DFT results

r²SCAN+rVV10 predicts that a surface Ru atom (bonded to H and 9 Ru; level with the adsorbate-free surface's top heavy atom; one of 2 alike) beside the adsorbed product of the step EtSH → SEt* + H* (EtSH dissociates at a bond to H) on adsorbate-free Ru(0001) (adsorbate coverage of 0.99 per nm²) (remark: the product may have lower forms) has a r(Ru-H) of 1.92 Å, a smallest bond length d(Ru–Ru) of 2.57 Å and a max. Ru-Ru bond distance of 2.74 Å. r²SCAN+rVV10 predicts that a surface Ru atom (bonded to H, 6 Al and 4 Ru; level with the adsorbate-free surface's top heavy atom) beside reacted Si(OEt)4 (split into C6H15O3Si (on Al and Ru) and C2H5O (on Al and Ru)) on bare RuAl(110) (coverage 1.00 per nm²) (remark: other products may be lower) has a r(Ru-H) of 2.03 Å, a length of the shortest ruthenium–aluminum bond of 2.49 Å, a maximum bond distance r_max(Ru–Al) of 2.73 Å, a smallest bond length d(Ru–Ru) of 2.88 Å and a max. Ru-Ru bond distance of 3.06 Å.